DFT results

| Formula | System | Method | Remark | Smallest bond length d(C–O) [Å] | Largest bond length d(C–O) [Å] | Carbon–oxygen bond distance to the surface [Å] | Height h above the top non-H atom of the adsorbate-free slab [Å] |
|---|---|---|---|---|---|---|---|
| dehydrated a-SiO2 surface carrying free OH groups (1.4 per nm²) alongside strained, exposed Si atoms | C atom (in CO2; bonded to 2 O, and to O of the surface) of reacted CO2 (inserted into a surface Si-O bond), adsorbed at a surface density of 0.69 × 10¹⁴ per cm² | r2SCAN+rVV10 | one small patch, and a learned potential made the glass; the surface is metastable, as it has a lower form; other products may be lower | 1.20 | 1.34 | 1.35 | 0.1 |